First-principles data

1. monoclinic ordered Sn0.25Si0.75O2 (C2/m, monoclinic): DFT-r2SCAN electron effective mass 0.39 mₑ
2. rucklidgeite (PbBi2Te4) (R-3m), sheet, 2 layers: r2SCAN+rVV10 electron effective mass 0.11 mₑ